formula, space group, system, theory, remark, result
a-SiO2 slab carrying 1.4 free OH per nm² of surface, -, "etch step (*O)2SiF2 + HF(g) → (*O)SiF3 + *OH (HF breaking the Si-O back bond, with a neighbouring group of the surface as the proton's relay; once the site has reacted with 1 HF), site: Si, initial bonds: F 1.58 Å, F 1.58 Å, O 1.59 Å, O 1.61 Å, bond broken: 1.61 Å, cell area: 1.45 nm²", r2SCAN+rVV10, "not checked against measurements; one patch of a glass that a learned potential made; one site of one small amorphous model; the surface is metastable, as it has a lower form", adsorption energy before reaction (negative if bound) -0.56 eV
Ga/Co(0001) (single adatom), -, -, RPBE, the same calculation in r2SCAN+rVV10 missed its lab check on metal adatoms, adsorption energy from the free atom (negative if bound) -2.646 eV
H interstitial near the interface between HfO2 and In-terminated InAs(001), -, "1.3 Å into the InAs from interface 1, the upper cation-terminated (001) face of InAs against HfO2, bonded to 1 O at charge +1, bonded to 1 O at charge -1", TASK, one site in one model; shallow levels aren't counted; its depth differs with its charge, stable charge across the gap of InAs 1 e
α-Al2O3, R-3c, "Cr on Al's site, charge +2, spin 1/2, about C1 symmetry, nucleus: Al with 6 O at 1.82 to 2.05 Å, 2.84 Å from the atom with the most spin", r2SCAN on HSE06 geometries, -, net spin on the atom (in its Voronoi cell) 0.004 electrons
SiO2 on the polar faces of 4H-SiC, -, C atom (bonded to 2 H at 1.08 to 1.10 Å and 2 Si at 1.95 to 1.98 Å; bonded to the added H; 0.7 Å into the amorphous SiO2 from the interface at the Si face (0001) of 4H-SiC) at interstitial H (charge +1; 1.1 Å into the amorphous SiO2 from the interface at the Si face (0001) of 4H-SiC) in a stack, PBEsol ΔSCF on HSE06 geometries, atoms' shifts narrowly missed their lab check; one small model of the interface; includes this model's interface dipole, core-level C 1s binding-energy shift (relative to the mean line inside the 4H-SiC without the defect) 0.78 eV; initial-state part of the C 1s shift (relative to the mean line inside the 4H-SiC without the defect) 0.48 eV; final-state (screening) part of the C 1s shift (relative to the mean line inside the 4H-SiC without the defect) 0.30 eV
the reaction Ni(acac)2(g) + CH3CH2OH(g) → Ni(s) + 2 Hacac(g) + CH2CHOH(g), -, "Hacac: acetylacetone (enol), acac: acetylacetonate", ωB97M-V with measured sublimation enthalpies, this method missed its lab check, reaction enthalpy at 298 K 0.55 eV
reaction AlH3(N(CH3)3)* → AlH3* + N(CH3)3* on Al-terminated Al3Ti(110) precovered with 15.0 F per nm², -, periodic surface cell of 1.4 square nanometres, r2SCAN+rVV10//rev-vdW-DF2, the same calculation in rev-vdW-DF2 missed its lab check on clean surfaces' barriers; the surface itself rearranges; the layer rearranges into a lower form than its reference; an adsorbed state may be short-lived; it may split as it lands; counts from the reactant's rearranged layer; may include a further rebuilding of the surface, activation barrier from the adsorbed reactant 1.50 eV
interstitial B hopping along the (101) twin boundary in MnP-type NiSi, -, -, RPBE, not checked against measurements; a path might leave an antisite behind, "migration barrier (along [010]) 1.34 eV; migration barrier (along [-101]) 1.34 eV; migration barrier in the easiest direction minus the bulk's 0.55 eV; migration barrier in the easiest direction minus the bulk's, plus the segregation energy -1.36 eV"